When hafnium interstitial at the extrinsic Frank partial in Si (elemental silicon) (Fd-3m) (Burgers vector 1/3⟨111⟩, line along ⟨110⟩, fault plane (111), core structure: 5/7 ring, with every atom fourfold, one defect per 15.4 Å of line) is calculated with r²SCAN, the distance between hafnium and its closest atom in the bulk, charge +1 is 2.51 angstrom, the net charge on the hafnium atom from Löwdin population analysis, for the bulk defect with total charge +1 is 0.06 e and the Hirshfeld magnetic moment of Hf in the bulk in charge state +1 is 0.80 μB.